With DFT (r2SCAN), we obtain for Ta2Ca2O7 (No. 227) (+1% [110] uniaxial strain) a m_h* (harmonic average over directions) of 1.742 m0, a strain energy of 0.978 meV per atom and a uniaxial stress σ (positive in tension) of 2.652 GPa.

Calculations on Ca3MgMo4O16 (C2) with DFT (r2SCAN) (remark: doubtful) yield a m_h* (harmonic average over directions) of 3.662 m0.